At the rev-vdW-DF2 level, an ultrathin sheet of orthorhombic BaSeS (Cmcm, #63) (thickness of 2 layers) shows an E_vac − E_CBM of 3.8 eV.

According to r2SCAN, a (101) film of RbIF (about 8 Å thick (on the ordered crystal's own axes), with Na for the outermost Rb) has an E_vac − E_CBM of 3.5 eV.

At the PBEsol level, orthorhombic KRb2OCl(110) surface (Cmcm, #63) (slab thickness = 7.9 Å) shows an E_vac − E_CBM of 1.0 eV.

According to r2SCAN, tetragonal NiRuTi2Sb2(110) surface (I-42d, #122) (slab thickness = 4.2 Å) has an E_vac − E_CBM of 4.0 eV.

At the PBE0@PBE level, an ultrathin sheet of hexagonal Ag2BrI (P63mc, #186) (thickness of 2 layers) (remark: doubtful) shows an E_vac − E_CBM of 4.2 eV.

According to HSE03, a sheet of LiZnCl3 (Cmc21) (2 layers) has an E_vac − E_CBM of 2.8 eV.

At the r2SCAN level, TlSe-type GaInTe2(100) surface (I4/mcm, #140) (slab thickness = 16.5 Å) shows an E_vac − E_CBM of 4.8 eV.

According to mTASK, S-site Te (TeS) (site 2 of 2) in a sheet of ZrS2I2 (1/12 substitution) has an E_vac − E_CBM of 4.1 eV.

At the LDA level, a neutral Te-site vacancy (VTe) (site 2 of 2) in a sheet of Mo2SSeTe2 (simulation box of 36 atoms) (remark: doubtful) shows an E_vac − E_CBM of 4.4 eV.

According to HSE06, a slab model of the (11-20) surface of BiTlNaRb (thickness t ≈ 11 Å (ordered-cell indices)) has an E_vac − E_CBM of 2.1 eV.

At the PBEsol level, the (100) surface of AgCuIn2Se4 (I-42m) (5.9 Å film) shows an E_vac − E_CBM of 4.9 eV.

According to PBEsol, the (11-20) surface of GaBP2 (P3m1) (5.2 Å film) has an E_vac − E_CBM of 5.1 eV.

According to HSE06, elpasolite CrNaRb2F6(110) surface (slab thickness = 5.9 Å) has an E_vac − E_CBM of 1.7 eV.

At the HSE06 level, monoclinic Cd3O2Cl2(001) surface (P21/c, #14) (slab thickness = 8.9 Å) shows an E_vac − E_CBM of 4.2 eV.

At the HSE03 level, rhombohedral AlGa2InO6(11-20) surface (R-3, #148) (slab thickness = 10.3 Å) shows an E_vac − E_CBM of 4.7 eV.

At the HSE06 level, the (110) surface of Rb3BAs2 (C2/c) (19.5 Å film) shows an E_vac − E_CBM of 1.3 eV.